Computed values

[RPBE//rev-vdW-DF2] CHCHNH2 adsorbed on Ni/Si-terminated NiSi(010) (axes b < a < c) (remark: the same calculation in rev-vdW-DF2 missed its lab check): ΔEf (vs. CH4(g), NH3(g), H2(g)) = 2.63 eV
[r²SCAN] tetragonal (P42/nmc) ZrO2 with Lu on 6.25% of the cation sites and compensating vacancies on 1.56% of the O sites, clamped to the polar phase's (111) plane at +2% biaxial strain, in its own lowest orientation, one quasi-random Zr30Lu2O63 cell (remark: the same calculation in r2SCAN+rVV10 missed its lab check; the tetragonal cell has distorted in this method): energy relative to the polar orthorhombic Pca2_1 film = 0.3 meV per formula unit
[optB88-vdW//rev-vdW-DF2] reaction RhCl3* + Si* → RhCl2* + SiCl* on Si-terminated MnP-type RhSi(011) (axes b < a < c) precovered with 12.6 Si per nm², slab cell with a surface area of 1.58 nm² (remark: the same calculation in rev-vdW-DF2 missed its lab check on clean surfaces' barriers; the surface itself rearranges; the layer rearranges into a higher form than its reference, and a lower one may exist; it may split as it lands; the barrier may be too high, as the path starts above the reactants' lowest state; the search may have missed a lower arrangement of the layer; further bonds break past the saddle): activation barrier from reactants adsorbed at infinite separation = 2.19 eV
[rev-vdW-DF2] reaction Hf(CpH)(NH2)Cl2* → Hf(CpH)Cl2* + NH2* on Hf/N-terminated HfN(100): transition-state Hf–N bond length for the bond being broken = 2.99 Å, modulus of the imaginary harmonic frequency of the transition structure on a rigid slab = 184 cm-1, net Bader charge on the adsorbate in the activated complex = -1.30 e, ZPVE correction to the forward barrier height = -0.04 eV
[HSE] V_N–2H complex near the Si3N4/Si(001) interface, at a depth of 2.1 Å in amorphous Si3N4 from interface 1 (remark: one site in one model; the defect moves or rebonds away from this site): total spin magnetic moment (q = +3) = 0.00 μB
[HSE] Ge-doped polar orthorhombic Hf0.75Zr0.25O2 (Pca2₁) with Ge on 3.12% of cation sites, zero stress, one Hf23Zr8GeO64 special quasirandom structure (SQS) (remark: not checked against measurements): a = 5.267 Å, cell parameter b = 5.029 Å, c lattice parameter = 5.061 Å
[r²SCAN] tantalum monocarbide (Fm-3m), diffusion of interstitial S, at the rate-limiting saddle point for three-dimensional migration, S adjacent to 4 C and 3 Ta, while at equilibrium S replaces one C and pushes it off its site: minimum S-C distance = 1.77 Å, minimum S-Ta distance = 2.23 Å, d(S–nearest ideal C site) = 1.55 Å, jump length of S = 1.68 Å
[HSE] Si vacancy (V_Si) near the SiO2/4H-SiC(11-20) interface, 0.7 Å from interface 2 inside the 4H-SiC, coordinated by 3 C and 1 O (remark: one site in one model; the defect moves or rebonds away from this site; includes a wider rearrangement of the stack; its rebonding leaves an atom further out short of a bond; this method missed its lab check; includes rebonding): mass-weighted structural difference between the equilibrium geometries in charge states +1 and -1 = 21.7 amu^½ Å